Calculated properties

amorphous AlOF, ligand transfer F* + AlCl3 → Cl* + AlFCl2, which hands Cl to a top Al atom (originally bonded to 4 F and 2 O), 1.39 nm² cell | r2SCAN+rVV10 (remark: one site of one small amorphous model; the saddle covers only part of the step; the saddle may be that of another motion; the starting site has a lower form) | change in zero-point energy from the adsorbed state to the transition state: 0.01 eV | ZPVE correction to the saddle-point energy relative to isolated reactants: 0.05 eV
hydroxylated monoclinic HfO₂ (001) facet with 7.6 μ-OH groups per nm², surface Hf atom (bonded to 6 O; 1.6 Å below the adsorbate-free surface's top heavy atom) beside the adsorbed product of the step O-H* + (O)2Hf(NMe2)2* → (O)3Hf(NMe2)* + HNMe2 (earlier: Hf(NMe2)4 binds at O-H and loses NMe2 as HNMe2, then the grafted group loses NMe2 as HNMe2 to another O-H), surface coverage 0.95 nm⁻² | HSE06 ΔSCF on r2SCAN+rVV10 geometries (remark: its lab check passed, but had no case like this; its calibration, in a metal, may not carry over; the product may have lower forms; less sure for a transition metal in a compound) | binding energy Eb of the hafnium 4f7/2 level with respect to the vacuum level of the surface without adsorbates (calibrated to one measured line): 21.42 eV
rhombohedral LaAlO₃, Hf_Al–Ca_La complex, charge 0, atom: Ca with 12 O at 2.45 to 3.06 Å and 1 Al at 3.11 Å, part of the defect | r2SCAN ΔSCF (remark: such values missed their lab check, which had only other elements) | Ca 2p core-level shift with respect to Ca_La in the -1 charge state: 0.13 eV | initial-state term of ΔEB(Ca 2p) (reference: Ca on the La site, defect charge -1): 0.13 eV | final-state relaxation contribution to the Ca 2p BE shift (reference: Ca on the La sublattice at charge -1): 0.00 eV
InGaZnO₄ [#10], Li_Zn–Li_Zn complex, cation-ordered structure, total magnetic moment 1 μB for q = +1 and 0 μB for q = 0 | DD-r2SCAN | (0/+1) thermodynamic transition level above the valence band edge: 1.09 eV | (0/+1) thermodynamic transition level below the conduction band edge: 2.99 eV
Ti [#194], isolated 1.27 nm thick (10-10) slab, 10 atomic layers, both surfaces Ti-terminated and cleaved 0.85 Å above the next layer, T = 300 K, transport along [1-210] | PBEsol on rescaled r2SCAN geometries (remark: not checked against measurements; functionals differ widely on its moments) | ballistic conductance divided by width (Gb/W): 12.8 G₀/nm | ballistic conductance per unit cross-sectional area: 0.792 ×10¹⁵ S/m² | Sharvin conductance per unit area relative to the bulk value: 1.21 | ratio of electrical conductivity to that of the bulk for a common constant relaxation time: 0.893 | majority-spin fraction of the ballistic conductance: 57 %
amorphous 2:1:3 indium-gallium-zinc oxide, O atom (bonded to 2 In and 1 Zn; to 3 In and 1 Zn without the defect; 3.27 Å from the defect) at interstitial H (charge -1; as a hydroxyl; nearest metals Zn at 2.4 Å, Zn at 2.5 Å, Ga at 2.5 Å, In at 2.8 Å and Ga at 3.0 Å) | r2SCAN meta-GGA (remark: such values missed their lab check; a learned potential made the glass; metals trap two of the electrons, and in HSE06 such forms are almost never as stable as charge +1; includes a lasting rearrangement of the glass) | ¹⁷O quadrupole coupling constant (C_Q): 4.05 MHz | EFG tensor asymmetry: 0.29
N-site-doped InN (P63mc, [O]/([O]+[N]) = 6.25%, N_O = 2.0×10²¹ cm⁻³), neutral dopants arranged periodically, fixed undoped r2SCAN cell, without spin-orbit interaction | HSE06 on r2SCAN geometries (remark: not checked against measurements) | v_doped/v_undoped (band velocity at the Fermi surface, supercell folding corrected): 1.02 | Bloch character of the unfolded band at the Fermi energy: 94 % | contribution of oxygen orbitals to the band on the Fermi surface (FS): 4.9 % | projection of the pristine host band onto the atom the dopant replaces, at the Fermi surface: 3.8 %
h-BN [P63/mmc], Mg on B's site next to Mg on B's site, at the measured lattice, charge -1, spin 1/2, about C1 symmetry, nucleus: Mg with 4 N at 1.92 to 2.27 Å, part of the defect, 1.92 Å from the atom with the most spin | HSE06 hybrid DFT (remark: this charge is never the stable one; the sign means little, as η is near 1) | CQ(²⁵Mg): 11.1 MHz | asymmetry parameter of the electric-field-gradient (EFG) tensor: 0.96
dissociation of adsorbed H₂O₂ into 2 adsorbed OH on Mo(110) with 4.5 preadsorbed N(CH₃)₂ per nm², supercell area of 1.12 nm² | r2SCAN+rVV10//rev-vdW-DF2 (remark: the same calculation in rev-vdW-DF2 missed its lab check on clean surfaces' barriers; the layer rearranges into a higher form than its reference, and a lower one may exist; only an estimate, as no saddle converged) | forward barrier Ea,fwd, referenced to the adsorbed reactant: 0.03 eV | activation energy of the reverse reaction from the separately adsorbed products: 5.69 eV
alpha-Al₂O₃ [#167], Cu_Al defect, total spin moment of 1 μB in the -1 charge state and 0 μB in the -2 charge state | HSE06 + one-dimensional multiphonon theory (remark: such values missed their lab check badly, and real capture can be far faster) | σn(T = 300 K) for direct multiphonon capture of an electron at a defect of charge -1: 9.3e-23 cm² | σn(T = 150 K) for direct multiphonon capture of an electron at a defect of charge -1: 6.2e-24 cm² | σn(T = 450 K) for direct multiphonon capture of an electron at a defect of charge -1: 6.6e-22 cm² | electron capture coefficient Cn at room temperature by direct multiphonon capture, initial charge state -1: 1.8e-15 cm³/s | local Arrhenius activation energy of the electron-capture cross-section σn at about 300 K, trap charge -1 before capture: 0.12 eV
glassy TiO₂, reaction Ti-O + H2S → Ti-SH + H-O of one molecule with one Ti-O bond, single reaction site picked for a low TS: breaking bond 1.88 Å, first shell of attacked Ti 6 O, first shell of leaving O 3 Ti, angles to the bond at leaving atom 94° and 131° | r2SCAN on r2SCAN+rVV10 geometries (remark: the same calculation in r2SCAN+rVV10 missed its lab check on reaction energies; a learned potential made the glass; other bonds change too; the search is unsure in glasses with a metal; the attacked bond doesn't fully break; includes a lasting rearrangement of the glass) | energy of reaction from the separated gas molecule and glass, negative when energetically favored: 0.72 eV
monoclinic ZrO2 [P21/c], Nb on Zr's site next to interstitial O, charge -1 | r2SCAN meta-GGA | Bader partial charge q on one zirconium atom lying 2.6 Å from the defect center: 2.66 e | Bader partial charge q on one zirconium atom lying 2.7 Å from the defect center: 2.66 e | Bader partial charge q on one oxygen atom lying 3.1 Å from the defect center: -1.37 e | O Bader charge averaged over 2 atoms located 3.2 Å from the center of the defect: -1.34 e | O Bader charge averaged over 2 atoms located 3.3 Å from the center of the defect: -1.33 e | O Bader charge averaged over 2 atoms located 3.5 Å from the center of the defect: -1.29 e
bare Si(100), with buckled dimers (p(2×2)), Mo atom (bonded to 2 O and 2 Cl) of intact adsorbed MoO2Cl2, coverage 0.85 per nm² | PBEsol ΔSCF on r2SCAN+rVV10 geometries (remark: not checked against measurements; at best metastable, as a reacted form is lower; less sure, as electrons probably drifted into a level that the hole pulls down; about the mean of a spin-split line; less sure for a transition metal in a compound) | Mo 3d5/2 core-level shift (CLS) referenced to Mo with 2 O and 2 Cl neighbors in the free MoO₂Cl₂ molecule: -4.39 eV
adsorbed Ta monomer on compressively strained Pt(111) (3%, biaxial) | DFT (PBEsol) (remark: the same calculation in r2SCAN+rVV10 missed its lab check on metal adatoms) | adatom adsorption energy, E_ads = E(slab+atom) − E(slab) − E(atom): -8.370 eV
amorphous In-Ga-Zn oxide (In:Ga:Zn = 2:1:2), O atom (bonded to 2 In and 1 Zn; to 2 In and 2 Zn without the defect; 3.80 Å from the defect) at interstitial H (charge +1; as a hydroxyl; nearest metals Zn at 2.5 Å, Zn at 2.6 Å, In at 2.8 Å, In at 2.8 Å and In at 3.2 Å) | r2SCAN meta-GGA (remark: such values missed their lab check; a learned potential made the glass; includes a lasting rearrangement of the glass; the sign means little, as η is near 1) | ¹⁷O quadrupole coupling constant (C_Q): 3.23 MHz | EFG tensor asymmetry: 0.90
clean mixed-dimer 2×4 reconstruction of GaP(001), reaction H2O(g) → OH* + H* (dissociative adsorption; OH goes to the Ga atom and H to the P atom) at the two atoms of one dimer (bare Ga and bare P), cell area 2.36 nm² | transition-state theory on RPBE//r2SCAN+rVV10 (remark: r2SCAN+rVV10 missed its lab check on barriers) | base-10 logarithm of the forward reaction rate (s⁻¹ per vacant site) for the gaseous reactant at 1 Torr and 400 °C: -1.1 | base-10 logarithm of the forward reaction rate (s⁻¹ per vacant site) for the gaseous reactant at 1 Torr and 550 °C: -0.4 | base-10 logarithm of the forward reaction rate (s⁻¹ per vacant site) for the gaseous reactant at 1 Torr and 700 °C: 0.2
monoclinic Ga₂O₃, Ti_Ga–Al_Ga complex, charge 0, spin 1/2, on the Ga site with 6 O at a mean 2.00 Å and the Ga site with 6 O at a mean 2.00 Å, about C1 symmetry, nucleus: Ga with 4 O at 1.83 to 1.87 Å, 3.29 Å from the atom with the most spin | PBEsol on HSE06 geometries (remark: the sign means little, as η is near 1) | ⁶⁹Ga nuclear quadrupole coupling eQV_zz/h: 14.8 MHz
CpH(ads) → Cp(ads) + H(ads) on Cu(111) | r2SCAN+rVV10//rev-vdW-DF2 (remark: the same calculation in rev-vdW-DF2 missed its lab check) | forward barrier Ea,fwd, referenced to the adsorbed reactant: 0.57 eV | transition-state level on the energy profile, with the gas-phase reactant as zero: -0.41 eV
an O vacancy near the interface of amorphous La2O3 on amorphous HfO2, 1.2 Å into the amorphous La2O3 from interface 1, at a site bonded to 1 Hf + 3 La | TASK (remark: one site in one model; the glass itself may hold the carrier; the same calculation in HSE06 missed its lab check) | 0/-1 CTL referenced to the VBM of amorphous La₂O₃: 3.90 eV | -1/-2 CTL referenced to the VBM of amorphous La₂O₃: 4.18 eV
V₂N [#162], vacancy-assisted molybdenum migration, occupying the V lattice site, associated with a missing V atom | PBEsol on r2SCAN geometries (remark: not checked against measurements; a lower path may be missing; activation energies built on it missed their lab check) | migration energy in the (001) plane: 2.74 eV | upper bound on the 3D migration barrier: 3.16 eV | highest transition-state energy among the impurity hops, referenced to the ground-state impurity–vacancy complex: 2.54 eV
molybdenite (MoS₂) [#194], C_S defect, 2H polytype, at the measured lattice, charge -1, C3v symmetry, local vibrational mode: the 2nd highest of 2, mainly a stretch of Mo-C, degenerate | DFT (PBEsol) | harmonic vibrational wavenumber: 582 cm-1
NH₂/NH-terminated a-Si₃N₄ (4.3 NH₂ nm⁻², 4.3 NH nm⁻²), etch step (*N)SiF3 + HF(g) + NH3(g) → *NH + NH3(g) + SiF4(g) (HF breaking the last Si-N back bond, with NH3 as the proton's relay; once the site has reacted with 2 HF), scission of the 1.68 Å bond at the Si with starting bonds Si-F 1.57, 1.58, 1.59 Å and Si-N 1.68 Å, in-plane cell area 1.16 nm² | transition-state theory on HSE06-D3(BJ)//r2SCAN+rVV10 (remark: r2SCAN+rVV10 missed its lab check on barriers; a higher saddle may lie on the way; a lower path may exist; its edge-sharing tetrahedra may be unusually reactive; one patch of a glass that a learned potential made; one site of one small amorphous model; the reference surface relaxed to a lower form; the surface is metastable, as it has a lower form) | log10 of the rate constant in s⁻¹ for reaction from the adsorbed state at 25 °C: -30.1 | log10 of the rate constant in s⁻¹ for reaction from the adsorbed state at 250 °C: -12.1 | log10 of the rate constant in s⁻¹ for reaction from the adsorbed state at 600 °C: -2.5
Si-C bond rupture in the SiF₃-CH₂NH₂ model cluster by F⁻(aq), representing a pristine or plasma-processed low-k film, 1 M etchant, 3 more waters treated explicitly, associative channel | DLPNO-CCSD(T)/CBS//B3LYP-D4 plus ωB97M-V/SMD solvation (remark: this method missed its lab check) | largest free energy barrier at 25 °C measured from the reactants or any preceding minimum: 116.7 kJ/mol | log10 of the Eyring rate constant per bond (s⁻¹) at 25 °C and 1 M etchant: -7.7
interstitial carbon near the 4H-SiC(1-100)/SiO₂ interface, 1.2 Å past interface 2 into the amorphous SiO₂, for q = +2 bound to 1 C + 3 Si, for q = -2 bound to 4 Si | HISS (remark: one site in one model; includes a wider rearrangement of the stack; the defect moves or rebonds away from this site; not converged with the cell's size; the same calculation in HSE06 missed its lab check) | trap energy ET − EV for the +1/0 transition, with EV of 4H-SiC: 1.71 eV | trap energy ET − EV for the 0/-1 transition, with EV of 4H-SiC: 2.00 eV